crystal	symmetry	method	result
KLiMoO4	Cc	r2SCAN meta-GGA	density 2.89 g/cm³; energy above competing phases -5 meV/atom; cohesive energy 5.08 eV/atom
LiCaAlN2	P2_1/c	r2SCAN meta-GGA	density 2.98 g/cm³; energy above competing phases -24 meV/atom; cohesive energy 4.59 eV/atom
mu-Nb7Ni6	-	r2SCAN meta-GGA	net magnetic moment 0.1 μB per atom
La2FeAlO6	R-3	r2SCAN meta-GGA	density 6.56 g/cm³; cohesive energy 6.49 eV/atom